{"compound": "wurtzite CdS", "space_group": "P63mc", "system": "Sn on S's site", "method": "r²SCAN+rVV10 with HSE06 band edges", "remark": "a charge may not be stable", "E(2+/+) - E_VBM [eV]": 1.20, "E_CBM - E(2+/+) [eV]": 1.03, "E(+/0) - E_VBM [eV]": 1.33, "donor ionization energy (+/0) [eV]": 0.90}
{"compound": "the reaction star-C4* → CCC* + C* on Mo(110)", "system": "star-C4: three bare carbon atoms around a fourth", "method": "rev-vdW-DF2", "remark": "this method missed its lab check", "transition-state energy relative to the adsorbed reactant [eV]": 0.29}
{"compound": "vacancy-compensated Be-doped Pca2₁ Hf₀.₅Zr₀.₅O₂, Be on 3.12% of cation sites and vacancies on 1.56% of O sites", "system": "(111) film, 0% biaxial strain, one Zr₁₆Hf₁₅BeO₆₃ SQS", "method": "PBEsol", "remark": "not checked against measurements", "tr(ε^S)/3 (static, relative)": 23.9, "ε_zz^S (static, z along the film normal)": 24.4, "mean electronic dielectric constant": 5.23, "static relative permittivity ε_r along the long axis a at constant strain": 20.7, "κ along b (static, fixed strain)": 26.1, "ε_cc(0) at fixed strain, c being the polar axis": 25.0}
{"compound": "methylated amorphous SiO₂ as a model for SiOCH, with 2.8 Si–CH₃ nm⁻² and 1.4 OH nm⁻²", "system": "reaction BuNH2 → C4H10N* + H* (by N-H scission, opening one of the surface's Si-O bonds; BuNH2 = butylamine), 10 Pa gas pressure, 1.45 nm² cell", "method": "transition-state theory on rev-vdW-DF2//r²SCAN+rVV10", "remark": "this method missed its lab check on sticking probabilities; a lower path may exist; one patch of a glass that a learned potential made; the product can fall back, so it assumes a further step that takes 1 s; the slab may have a lower form; with estimated vibrations", "log10 of the site-normalised net rate (s⁻¹) at 150 °C, parallel reactions not considered": -9.2, "log10 of the site-normalised net rate (s⁻¹) at 250 °C, parallel reactions not considered": -10.2, "log10 of the site-normalised net rate (s⁻¹) at 350 °C, parallel reactions not considered": -10.8, "log10 of the site-normalised net rate (s⁻¹) at 450 °C, parallel reactions not considered": -11.3}
{"compound": "aqueous-phase Si–N bond cleavage by H2O in the silicon nitride model cluster Si(NHSiH₃)₂(NH₂)-NHSiH₃", "system": "model with 3 extra explicit waters, reacting associatively in pure water", "method": "LC-ωPBE-D3(BJ)/SMD//B3LYP-D4", "remark": "this method missed its lab check; in ωB97M-V/SMD it lies below a neighboring minimum, so is no barrier from that side", "Gibbs free energy change from the isolated reactants to transition state 3 (silicon–nitrogen bond scission) at 25 °C [kJ mol⁻¹]": 21.6}
{"compound": "Si3N4", "space_group": "P63/m", "system": "β-Si3N4-type structure, in tension along [0001], other stresses relaxed", "method": "r2SCAN", "ΔV/V_0 at 26.9% tensile strain [%]": 8.7}
{"compound": "H₂O* + I* → HI* + OH* step on the (111) surface of Cu", "method": "RPBE//rev-vdW-DF2", "energy barrier measured from the isolated adsorbed reactants [eV]": 1.84}
{"compound": "amorphous InGaZnO4 of low density (5.53 g/cm³)", "system": "interstitial H (charge 0; as H on metal; nearest metals Zn at 1.7 Å, Zn at 1.8 Å, Ga at 3.1 Å, Zn at 3.4 Å and Ga at 3.6 Å)", "method": "LAK on r²SCAN geometries", "remark": "not checked against measurements; a learned potential made the glass; the structure isn't a minimum in HSE06; this form is never the stable one in HSE06", "RMS field spread σ_B of the whole In, Ga and H EPR hyperfine pattern about its center of gravity [mT]": 10.2, "root-mean-square width of the entire electron spin resonance spectrum arising from indium, gallium and hydrogen hyperfine interactions (neglecting the nucleus that broadens it most) [mT]": 2.9, "spin participation ratio (as a fraction of a cell of about 170 atoms)": 0.038}
{"compound": "Ge-I", "system": "Si_Ge-Hᵢ complex, at the measured lattice, charge -1, C3v symmetry, local vibrational mode: the 2nd highest of 3, a bend or wag of H across its bond to Si, 2-fold degenerate", "method": "PBEsol", "remark": "the cell may be too small", "ω_harm (64-site cell, 1 k-point) [cm^-1]": 759}
{"compound": "reaction Ta(N(CH3)2)(NH3)* → Ta(N(CH3)2)* + NH3* on N-terminated ε-TaN(10-11)", "method": "optB88-vdW//rev-vdW-DF2", "remark": "this method puts whole depositions too far uphill", "reaction energy E_rxn, non-interacting separate adsorbates [eV]": -0.31}
{"compound": "organosilicate glass (SiCOH) with two methyl groups to three Si (modelled as Si27C18O45H54)", "system": "one NO molecule, at one cell's bottleneck, centred 1.68 Å from the nearest atom of the undisturbed glass, closest contact N to H 2.51 Å", "method": "r²SCAN on r²SCAN+rVV10 geometries", "remark": "not checked against measurements; the glass is a bond-switching model; the search can miss sites where the gas takes an electron or reacts; one of the path's saddles is unconfirmed, so the barrier may be too low; the top is approximate, as no saddle converged", "E_TS − E_gas for permeation (TS: highest point of the easiest path through the glass, gas: free-gas reference state) [eV]": 0.13, "migration barrier from the lowest-energy site to the highest saddle point on the most favorable path through the glass [eV]": 0.26}
{"compound": "amorphous Ga-Zn mixed oxide with a molar Ga-to-Zn ratio of 1:5", "system": "Ga atom (bonded to 4 O; 3.91 Å from the defect) at interstitial H (charge -1; as a hydroxyl; nearest metals Zn at 2.5 Å, Zn at 2.6 Å, Zn at 2.7 Å, Zn at 3.0 Å and Zn at 3.0 Å)", "method": "r2SCAN", "remark": "not checked against measurements; a learned potential made the glass; it may ionize in a larger cell; metals trap two of the electrons, and in HSE06 such forms are almost never as stable as charge +1; without the cell's charged background, about 0.2 eV higher per unit of positive charge; with the core hole its sign may differ", "initial-state contribution to the Ga 1s binding energy shift from the average over Ga atoms in the defect-free film [eV]": -0.54, "initial-state Ga 1s core-level binding energy shift relative to the same atom in the defect-free structure [eV]": -0.11}
{"compound": "amorphous In-Ga-Zn-O (In:Ga:Zn = 2:2:1)", "system": "Zn atom (neighbours O at 1.92, 1.93 and 2.05 Å; H at 1.64 Å; nearest metal In at 3.03 Å; 1.64 Å from the defect) at interstitial H (charge -1; as H on metal; nearest metals Zn at 1.6 Å, In at 1.9 Å, In at 3.0 Å, Zn at 3.3 Å and Zn at 3.3 Å)", "method": "HSE06 on r²SCAN geometries", "remark": "such values missed their lab check; a learned potential made the glass; usually not the lowest form at this charge; includes a lasting rearrangement of the glass", "QCC C_Q for Zn-67 [MHz]": 16.3, "η_Q": 0.86}
{"compound": "w-AlN", "system": "point defect As_Al, relaxed off-site As configuration, -2 charge state", "method": "r2SCAN", "As off-centering distance d_off [angstrom]": 0.52}
{"compound": "β-phase Ga₂O₃ (C2/m) doped on Ga sites to Hf/(Hf + Ga) = 2.5 at.% (9.5×10²⁰ Hf atoms/cm³)", "system": "periodic neutral impurity centers, 6 O in the first coordination shell, pristine r2SCAN lattice vectors, non-SOC calculation", "method": "HSE06 on r²SCAN geometries", "remark": "not checked against measurements", "folding-corrected band slope dE/dk at the Fermi surface relative to the undoped band's": 1.01, "retained spectral weight (unfolded band, Fermi surface) [%]": 98, "contribution of hafnium orbitals to the band on the Fermi surface (FS) [%]": 0.8, "band weight on replaced host atom (undoped, at FS) [%]": 1.3}
{"compound": "formation of CH₃C(C)CHC* and adsorbed atomic carbon from CH₃C(C)CHCC* on ruthenium (0001) precovered with O at an areal density of 11.8 at./nm²", "system": "simulation cell of 1.02 nm² in the surface plane", "method": "harmonic transition-state theory on rev-vdW-DF2", "remark": "this method missed its lab check on clean surfaces' barriers", "log10(k_f/s⁻¹) at 200 °C": -6.0, "log10(k_f/s⁻¹) at 300 °C": -2.7, "log10(k_f/s⁻¹) at 400 °C": -0.4, "log10 of the reverse reaction rate per site in s⁻¹ at unit coverages and 300 °C": 3.9}
{"compound": "gas-phase reaction GaCl2(NEt2) → GaCl(NEt2) + Cl", "method": "PBE0-D3(BJ)", "Ga-Cl bond length to the leaving ligand in the reactant [angstrom]": 2.120, "cumulative Wiberg-Mayer bond order of the leaving ligand to the remaining fragment": 0.97, "reciprocal of the compliance constant of the bond that breaks [N/m]": 250, "net Bader charge on the leaving group in the reactant [e]": -0.58, "vertical bond dissociation energy, electronic energy only [kJ mol⁻¹]": 429}
{"compound": "bare Si(100), with buckled dimers (p(2×2))", "system": "Cl atom (in Cl2OW; bonded to W; one of 2 alike) of reacted WOCl4 (split into Cl2OW (on Si) and 2 × Cl (on Si)), coverage 0.85 per nm²", "method": "r²SCAN ΔSCF on r²SCAN+rVV10 geometries", "remark": "its lab check passed, but had no case like this; other products may be lower; less sure, as electrons probably drifted into a level that the hole pulls down", "Cl 2p3/2 BE (vs. E_vac of the adsorbate-free surface, one-point calibration to experiment) [eV]": 204.43}
{"compound": "neutral Mg atom interacting with a neutral Ir atom in vacuum", "system": "lowest-lying state found, measured from the free-atom dissociation limit", "method": "scalar-relativistic r²SCAN", "remark": "not checked against measurements; lacks spin-orbit coupling, which matters here", "interaction energy at a separation of 0.9 Å [eV]": 168.8, "interaction energy at a separation of 1 Å [eV]": 106.0, "interaction energy at a separation of 1.1 Å [eV]": 66.80, "interaction energy at a separation of 1.2 Å [eV]": 42.52, "interaction energy at a separation of 1.3 Å [eV]": 27.26, "interaction energy at a separation of 1.4 Å [eV]": 17.48}
{"compound": "V_O + 2 F near the a-Al₂O₃/a-InGaZnO₄ interface", "system": "d_int = 0.7 Å (in a-InGaZnO₄, from interface #2)", "method": "HSE06", "remark": "one site in one model; a metastable level; this method missed its lab check", "(+2/+1) charge transition level above the VBM of amorphous InGaZnO₄ [eV]": 1.41, "(+1/0) charge transition level above the VBM of amorphous InGaZnO₄ [eV]": 1.31}
{"compound": "WC", "space_group": "P-6m2, No. 187", "system": "freestanding [2-1-10]-oriented nanowire, 1.09 nm in diameter,, 26 atoms per unit cell, composition W₁₃C₁₃", "method": "RPBE on rescaled r²SCAN geometries", "remark": "functionals differ widely on its moments; its moments gain little, and may vanish with more k-points; another spin state competes", "highest atom-resolved magnetic moment [μB]": 0.09, "lowest site magnetic moment (largest moment taken as positive) [μB]": -0.02, "sum of local magnetic moments per 26-atom cell [μB]": 0.29}
{"compound": "InP", "space_group": "F-43m, No. 216", "system": "substitutional C on the In site at the P-core 30° Shockley partial, Burgers vector 1/6⟨112⟩, line along ⟨110⟩, glide plane (111), core structure: glide set, with its core atoms paired along the line, one defect per 16.7 Å of line", "method": "r2SCAN", "shortest bond length of C at the dislocation core in the 0 charge state [angstrom]": 1.82, "Löwdin atomic charge of C at the dislocation core (defect charge state 0) [e]": -0.52, "Hirshfeld μ(C), core site, charge state 0 [μB]": 0.41, "separation between the most favourable binding site and the centre of the dislocation core in charge state 0 [angstrom]": 2.9, "percentage excess in Voronoi volume, in the pristine core, at its preferred site in charge state 0 [%]": 1.2}
{"compound": "Si0.5Ge0.5(100)-(2×1), with one H on each dimer atom", "system": "reaction Ge-H* + BCl3 → Ge-Cl* + BHCl2, 1.22 nm² cell, gas at 10 Pa", "method": "transition-state theory on HSE06-D3(BJ)//r²SCAN+rVV10", "remark": "r2SCAN+rVV10 missed its lab check on sticking probabilities; one random arrangement of the alloy", "E_a(from adsorbed state, 250 °C) in the Arrhenius rate law [eV]": 0.46, "decadic logarithm of the rate coefficient in s⁻¹ for reaction out of the adsorbed state at 250 °C": 7.2, "base-10 logarithm of the reverse rate coefficient in s⁻¹ at 250 °C": 7.4, "log10 of the reactive sticking coefficient at 250 °C": -5.4}
{"compound": "Σ29 (520)[001] symmetric tilt grain boundary in bcc W", "method": "PBEsol + Landauer transport", "remark": "the same calculation in r2SCAN missed its lab check", "AR [fΩ m²]": 1.33, "mean reflection coefficient for electrons [%]": 55.7, "Landauer–Büttiker conductance per unit area [×10¹⁵ S/m²]": 0.4190}
{"compound": "gas-phase dissociative ionization e⁻ + BH(NMe2)2 → BH(NMe2)⁺ + NMe2 + 2 e⁻", "method": "r²SCAN-D4//ωB97X-D3(BJ)", "remark": "not checked against measurements", "0 K thermochemical threshold energy [eV]": 10.98}
{"compound": "the transition state in the aqueous oxidation of the Si-Si bond of SiH3-SiH3 (a cluster model of silicon) by H2O2 with H3O⁺", "system": "3 further explicit waters, etchant at 1 mol/L, its parts already together, one-step oxidation; at this point: 2 Si-O bonds form, Si-Si breaks, O-O breaks and 3 H transfers", "method": "B3LYP-D4/C-PCM", "Si-Si bond distance (bond to the leaving group) [angstrom]": 2.445, "magnitude of the unstable-mode frequency [cm^-1]": 621, "interatomic distance r(Si-O) for the developing bond [angstrom]": 2.119, "angle between the incoming and leaving groups at the reaction center [°]": 69}
{"compound": "TaSi₂", "space_group": "P6₂22, No. 180", "system": "point defect Va_Ta", "method": "PBEsol", "remark": "the same calculation in r2SCAN missed its lab check on diffusion in compounds", "effective formation energy at 300 °C and exact stoichiometry [eV]": 2.10}
{"compound": "gas-phase dissociative ionization e⁻ + InCl(OMe) → InCl + OCH3⁺ (rearranged) + 2 e⁻", "method": "B2GP-PLYP-D3(BJ)//ωB97X-D3(BJ)", "remark": "not checked against measurements", "0 K thermochemical threshold energy [eV]": 8.17}
{"compound": "wurtzite Al0.75Sc0.25N with Mg on 8.33% of the cation sites and Ti on 8.33% of the cation sites", "system": "stress-free, one quasi-random Al28Sc12Ti4Mg4N48 cell", "method": "HSE06", "remark": "this method missed its lab check", "computed E_gap (counting any defect levels) [eV]": 3.2}
{"compound": "decomposition of surface-bound CH₃CHOH to surface-bound CH₂CHOH and hydrogen adatom on Rh(111)", "method": "optB88-vdW//rev-vdW-DF2", "remark": "not checked against measurements", "reaction energy E_rxn, non-interacting separate adsorbates [eV]": -0.10}
{"compound": "TiSi₂", "space_group": "Fddd, No. 70", "system": "random substitution of silicon by boron, 6.2 defects per 100 lattice sites, i.e. 9% of the Si sublattice", "method": "LDA on PBEsol geometries", "DOS at E_F [states/(eV atom)]": 0.42}
{"compound": "aqueous species CdCl(H₂O)₅⁺", "system": "octahedrally coordinated, singlet spin state", "method": "ωB97M-V/SMD//B3LYP-D4 with no outer waters", "E(HOMO) [eV]": -10.147, "LUMO energy (may be a diffuse state) [eV]": 0.309, "continuum solvation energy [kJ mol⁻¹]": -382.6, "dipole moment relative to the centre of mass [D]": 13.63}